{"compound": "WZ AlAs", "system": "interstitial H (H_i), growth conditions most conducive to defect formation", "method": "r2SCAN with HSE06 band edges", "formation energy with Fermi level at valence band top (charge +1) [eV]": 1.26, "formation energy with Fermi level at valence band top (charge -1) [eV]": 3.06}
{"compound": "Nb2PtGa3", "space_group": "P63/mmc", "system": "(10-10) surface, ending in Nb2Ga over 2 Ga", "method": "r2SCAN meta-GGA", "work function [eV]": 4.12}
{"compound": "orthorhombic ordered Mg0.25Cd0.75Te(010) surface", "space_group": "#38", "system": "half a layer of Cd2Te2 termination above MgCdTe2", "method": "r2SCAN+rVV10", "surface energy [J/m²]": 0.47}
{"compound": "2H-AuAlO2", "space_group": "P63/mmc", "system": "(10-11) surface, ending in O over Au (out of AuO) and Al and, on the other side, ending in O (out of AuO) over Al", "method": "r2SCAN meta-GGA", "mean surface energy [J/m²]": 1.36, "mean tensile surface stress averaged over directions [N/m]": 3.0}
{"compound": "rhombohedral CdGa4Sb4S(11-20) surface", "space_group": "#160", "system": "CdGa4Sb4S termination above CdGa4Sb4S, from the bulk band edges", "method": "HSE06 hybrid DFT", "electron affinity [eV]": 4.04}
{"compound": "stannite Cu2HgSiTe4(110) surface", "space_group": "#121", "system": "half a layer of Cu termination above Te", "method": "r2SCAN+rVV10", "outer atoms move out from slab middle (Cu) [Å]": -0.74}
{"compound": "CuAu-type NiPt", "system": "Mn as a dilute alloying solute", "method": "r2SCAN meta-GGA", "remark": "it replaces Ni; with a chemical potential of -0.16 eV for the replaced atom", "heat of solution from its element [eV]": -1.33}
{"compound": "triclinic Ba3Si2B6O16(011) surface", "space_group": "#2", "system": "O termination above BO2", "method": "r2SCAN meta-GGA", "surface energy [J/m²]": 0.65}
{"compound": "tetragonal Co5Al4Si(001) surface", "space_group": "#123", "system": "half a layer of Si termination above Co", "method": "r2SCAN meta-GGA", "work function [eV]": 4.71}
{"compound": "orthorhombic PbO", "space_group": "#42", "method": "r2SCAN+rVV10", "layer ionisation energy [eV]": 5.09, "layer electron affinity [eV]": 2.16, "layer thickness between outermost nuclei [Å]": 2.77, "layer spacing in the crystal [Å]": 6.89, "shortest contact between layers [Å]": 4.12}
{"compound": "perovskite LaYO3(010) surface", "system": "half a layer of LaO termination above O, from the bulk band edges", "method": "r2SCAN meta-GGA", "ionization potential [eV]": 3.92}
{"compound": "Na2MnP2O7", "space_group": "P-1", "method": "r2SCAN+U", "nearest neighbours (P–O) [Å]": 1.50, "nearest neighbours (Mn–O) [Å]": 2.12, "nearest neighbours (Na–O) [Å]": 2.28}
{"compound": "Sr6YMn0.75Sc0.25(BO3)6", "space_group": "#2", "system": "randomly mixed alloy", "method": "r2SCAN+U", "mixing energy [meV/atom]": 0.4, "interaction parameter [eV per shared site]": 0.075, "net spin moment [μB/atom]": 0.09, "density [g/cm³]": 4.27, "volume above Vegard's law [%]": 0.0}
{"compound": "cubic Sc2O3", "system": "complex formed by Si at the Sc position and N at the O position (Si_Sc–N_O)", "method": "HSE06 hybrid DFT", "net spin moment (charge +5) [μB]": 1, "net spin moment (charge +4) [μB]": 0, "net spin moment (charge +3) [μB]": 1, "net spin moment (charge +2) [μB]": 0, "net spin moment (charge +1) [μB]": 1, "net spin moment (charge 0) [μB]": 0}
{"compound": "orthorhombic Mg2ZnSe2S", "space_group": "#36", "system": "Er at the Zn position (Er_Zn), growth conditions most conducive to defect formation", "method": "r2SCAN with HSE06 band edges", "remark": "further charges may be stable", "formation energy with Fermi level at valence band top (charge +1) [eV]": -1.09, "formation energy with Fermi level at valence band top (charge 0) [eV]": 2.22, "formation energy with Fermi level at valence band top (charge -1) [eV]": 5.98}
{"compound": "orthorhombic C14H10N6S4Zn", "space_group": "#18", "system": "vacant C site (Va_C), Wyckoff 4c, x = 0.1, y = 0.3, z = 0.12, at equilibrium with the competing phases the host would decompose into", "method": "r2SCAN+rVV10 with HSE06 band edges", "remark": "further charges may be stable", "formation energy with Fermi level in mid gap [eV]": 0.53}
{"compound": "rhombohedral Sc4PdAgZn2(10-11) surface", "space_group": "#166", "system": "Ag termination above Sc", "method": "r2SCAN meta-GGA", "work function [eV]": 3.60}
{"compound": "orthorhombic AgNb3O8(011) surface", "space_group": "#72", "system": "O termination above O, from the bulk band edges", "method": "HSE06 hybrid DFT", "electron affinity [eV]": 5.33}
{"compound": "B2 PdBe", "space_group": "Pm-3m", "system": "(111) surface, ending in half a plane of Pd over Be", "method": "r2SCAN meta-GGA", "outer atoms move out from slab middle (Pd) [Å]": -0.22}
{"compound": "Na2Pd3O4", "space_group": "Immm", "system": "(013) surface, ending in NaO over Pd, from the bulk band edges", "method": "HSE06 hybrid DFT", "electron affinity [eV]": 2.52}
{"compound": "γ-Y2Si2O7", "space_group": "#14", "system": "Zr at the Y position (Zr_Y)", "method": "r2SCAN with HSE06 band edges", "transition level above valence band (+1/0) [eV]": 5.31, "transition level below conduction band (+1/0) [eV]": 1.42, "transition level above valence band (0/-1) [eV]": 6.48, "transition level below conduction band (0/-1) [eV]": 0.24}
{"compound": "2H-WS2", "system": "Ta at the W position (Ta_W), growth conditions most conducive to defect formation", "method": "r2SCAN+rVV10 with HSE06 band edges", "formation energy with Fermi level at valence band top (charge 0) [eV]": 0.20, "formation energy with Fermi level at valence band top (charge -1) [eV]": 0.30}
{"compound": "Ca3(PO4)2", "space_group": "R-3m", "system": "O vacancy, site 18h at 0.16 0.84 0.57, in the growth that favours it most", "method": "r2SCAN with HSE06 band edges", "remark": "further charges may be stable", "formation energy with Fermi level in mid gap [eV]": 1.26}
{"compound": "rhombohedral CaNi", "space_group": "#166", "method": "r2SCAN+rVV10", "net magnetic moment [μB per atom]": 0.06}